DFT results

Compound & Space group & Method & Result \\
\hline
NbCO4 & Cmm2 & r2SCAN+D4 & density 3.05 g/cm3; decomposition energy (negative if stable) 77 meV atom⁻¹ \\
orthorhombic YIr intermetallic & Pnma, No. 62 & r2SCAN, from the Fermi surface & ⟨ω$_{p}$⟩ 1.91 eV \\